DFT results

crystal & case & theory & remark & E$_{mix}$ (reference: Al$_2$PBr and Ga$_2$PBr sheets of the same type) [meV per atom] \\
\hline
AlGa3P2Br2 & sheet & SevenNet-l3i5 (machine-learned potential) & doubtful: the cell and its end members may not have kept one structure & -12.14 \\